## (001)-oriented Ag2KSe2 surface [I4/mmm], slab: large
r2SCAN meta-GGA results
COOH adsorption energy (r2SCAN): -0.78 eV

## (0001)-oriented cupric selenide surface [P-3m1], slab: large
r2SCAN meta-GGA results
COOH adsorption energy (r2SCAN): 0.05 eV
HCOO adsorption energy (r2SCAN): -0.30 eV
adsorption energy of COOH relative to that of HCOO at the r²SCAN level: 0.35 eV

## (0001)-oriented AuFe3MnN4 surface [R3m], slab: large
r2SCAN meta-GGA results
COOH adsorption energy (r2SCAN): -1.56 eV
HCOO adsorption energy (r2SCAN): -0.72 eV
adsorption energy of COOH relative to that of HCOO at the r²SCAN level: -0.84 eV